DFT results

B1 LaS
functional: DFT (PBEsol)
compression modulus: 91 GPa
measured: bulk modulus 83 GPa (fcc)

trigonal calcium cadmium aluminum silicide (CaCdAlSi2) in P3m1, no. 156
functional: MACE-MPA-0 (machine-learned potential)
compression modulus: 49 GPa

hexagonal TiSiC2 in P6_3mc, no. 186
functional: PET-OMat-S (machine-learned potential)
compression modulus: 173 GPa

trigonal indium gallium antimonide (InGa2Sb3) in P3m1, no. 156
functional: DFT (PBEsol)
compression modulus: 47 GPa

cubic PbZrO3
functional: r2SCAN meta-GGA
compression modulus: 172 GPa
measured: PbZrO3 (orthorhombic (I), Pbam): bulk modulus 154 GPa (Birch-Murnaghan fit with K' fixed at 4, high-pressure X-ray diffraction)

cubic Cs2IBr in Fm-3m, no. 225
functional: WC
compression modulus: 15 GPa

δ-HfN
functional: r2SCAN+rVV10
compression modulus: 289 GPa
measured: bulk modulus 306 GPa (rock salt)

monoclinic CoNiGeSi in Pm, no. 6
functional: PET-OMat-S (machine-learned potential)
compression modulus: 160 GPa

rhombohedral scandium gallium oxide (ScGaO3) in R32, no. 155
functional: DFT (PBEsol)
compression modulus: 200 GPa

RuCoPtNi in Pmm2
functional: PET-OMat-S (machine-learned potential)
compression modulus: 204 GPa

1T-ZrSe2 in P-3m1, no. 164
functional: DFT-LDA
compression modulus: 36 GPa

hexagonal Co3Pd intermetallic in P-6m2, no. 187
functional: EAM (force field)
compression modulus: 178 GPa

SrPbO3 in Pm-3m
functional: LAK
compression modulus: 121 GPa

rhombohedral hafnium niobium germanide (HfNbGe2) in R-3m, no. 166
functional: PET-OMat-S (machine-learned potential)
compression modulus: 132 GPa

cubic lithium arsenide (Li3As) in Fm-3m, no. 225
functional: DFT (PBE)
compression modulus: 39 GPa

tetragonal Cd2SeTe in P-4m2, no. 115
functional: DFT (PBEsol)
compression modulus: 46 GPa